First-principles data

Compound; Symmetry; Case; Method; Remark; Polycrystalline transverse sound velocity [km s⁻¹]; Debye temperature Θ_D from the average sound velocity [K]
Zr4FeCu3; P4/mmm, tetragonal; -; r2SCAN; -; 2.270; 295.0
Cu2MnSnS4; Fmm2; -; r2SCAN; -; 2.409; 295.3
Ti2Ru2CoCuAl2; I-4, tetragonal; -; MACE-MPA-0 (machine-learned potential); -; 3.518; 489.3
VCr; Imma, orthorhombic; -; r2SCAN; -; 3.269; 475.9
Mg4CoCu3; P4/mmm, tetragonal; -; PBEsol; -; 2.911; 394.7
Ti3Co4; I4/mmm, tetragonal; -; r2SCAN; -; 3.589; 502.5
InAl3PAs3; Pmm2, orthorhombic; -; PBEsol; -; 3.031; 351.2
CrFe2Ni5; I4/mmm; -; PBEsol; doubtful; 3.538; 531.7
CdSnZn2Te4; Ama2, orthorhombic; -; SevenNet-l3i5 (machine-learned potential); -; 1.137; 117.3
CsRb3P2Br10; Pmm2, orthorhombic; -; PBEsol; -; 1.306; 131.9
Cu2SiSeS2; Cc; -; PBEsol; -; 2.806; 356.8
GaIn3AlN5; Imm2, orthorhombic; -; PBEsol; -; 3.316; 463.5
NbPd6Cu; Cmmm; Cmmm order; PET-OMat-S (machine-learned potential); -; 2.400; 323.8
Al5AsSb4; I-4, tetragonal; -; PBEsol; -; 2.713; 296.4
Fe2PdAlC; P4/mmm, tetragonal; -; LDA; doubtful; 3.165; 475.6
Co3Pt4Cu; P4/mmm, tetragonal; -; PBEsol; -; 2.620; 370.2